DFT results

| Crystal | Symmetry | Case | Theory | Remark | Result |
|---|---|---|---|---|---|
| IrSbP | P2_1/c, No. 14 | - | LDA | doubtful | hole eff. mass (directional harmonic avg.) 0.588 m₀ |
| Ba5BiPO2 | Cm, No. 8 | - | optB88-vdW | - | calculated lowest direct bandgap 1.362 eV |
| ZrNbCN | Pmma, No. 51 | under biaxial strain of +1% in the (001) plane | r²SCAN | - | mean atomic volume 12 Å³/atom |
| AgPbOBr | P4/nmm, No. 129 | - | HSE06 | doubtful: it includes the strain energy of another functional's geometry | heat of formation -0.8 eV atom⁻¹ |
| ScNb3Co8 | R3m, No. 160 | - | MACE-MPA-0 (machine-learned potential) | - | bulk elastic modulus 194 GPa |
| ordered Sr0.25Ca0.75O3 | C2, No. 5 | - | vdW-DF3-opt2 | - | mean atomic volume 13 Å³/atom |
| Cs4CdZnSi2 | C2/m | - | GGA-PBEsol | - | mean atomic volume 38 Å³/atom |
| C7H6N2 | P2_1, No. 4 | at 1 gigapascals | rVV10 | - | me* 2.78 m₀ |